DFT results

compound & symmetry & case & functional & remark & cleavage energy [meV/Å²] & tensile surface stress averaged over directions [N/m] \\
\hline
(0001) Ag$_{2}$Bi$_{2}$Al$_{2}$S$_{3}$Cl$_{8}$ surface & P-62c, hexagonal & Cl-terminated, with Al beneath & r²SCAN+rVV10 & - & 18.0 & 0.0 \\
GeTe & R-3m & (0001) surface, ending in Te over Ge & r²SCAN+rVV10 & - & 18.7 & 0.0 \\
(0001) 2H-NbSe$_{2}$ surface & P6$_{3}$/mmc, hexagonal & Se-terminated, with Nb beneath & r²SCAN+rVV10 & - & 23.1 & 0.0 \\
(001) Ag(AsF$_{6}$)$_{2}$ surface & P-1, triclinic & F-terminated, with F and AsF beneath & r²SCAN+rVV10 & The electron affinity lies outside the usual range, so it may be wrong & 14.8 & 0.0 \\
(0001) InSb$_{2}$Te$_{4}$ surface & R-3m, rhombohedral & Te-terminated, with Sb beneath & r²SCAN+rVV10 & - & 21.8 & 0.2 \\
(001) Y$_{2}$Ti$_{2}$O$_{5}$Te$_{2}$ surface & I4/mmm, tetragonal & Te-terminated, with Y beneath & r²SCAN+rVV10 & - & 22.4 & 0.2 \\
Pt2S3 & R-3m & (0001) surface, ending in S over Pt, S and S & r²SCAN+rVV10 & - & 26.3 & 0.7 \\
C10H8CoN2S2 & C2/c & (001) surface, ending in H (out of CHS) over H, C, CS (out of CHS) and C & r²SCAN+rVV10 & - & 15.7 & -0.1 \\
yttrium zirconium nitride (Y$_{3}$Zr$_{2}$N$_{4}$) & P-3m1, trigonal & (0001) face, Y-terminated, with N and Zr beneath & r²SCAN+rVV10 & - & 164.2 & 0.4 \\
Fe(SO4)2 & C2/m & (001) surface, ending in O over S & r²SCAN+rVV10 & The electron affinity lies outside the usual range, so it may be wrong & 18.9 & 0.5 \\
indium gallium sulfide (InGaS$_{3}$) & Cmc2$_{1}$, orthorhombic & (010) face, S-terminated, with S and Ga beneath & r²SCAN+rVV10 & - & 17.2 & 0.0 \\
rhombohedral Sb2Te3 & R-3m & (0001) surface, ending in Te over Sb & r²SCAN+rVV10 & - & 20.3 & 0.3 \\
(100) TeSe$_{2}$ surface & C2/m, monoclinic & Se-terminated, with Te beneath & r²SCAN+rVV10 & - & 16.8 & 0.0 \\
thallium fluoride (TlF) & Pbcm, orthorhombic & (100) face, Tl-terminated, with F beneath & r²SCAN+rVV10 & - & 22.1 & 0.0 \\
(0001) BN surface & P6$_{3}$/mmc, hexagonal & BN-terminated, with BN beneath & r²SCAN+rVV10 & - & 20.0 & 0.0 \\
(0001) rhombohedral Bi$_{2}$Te$_{3}$ surface & - & Te-terminated, with Bi beneath & r²SCAN+rVV10 & - & 19.2 & 0.2 \\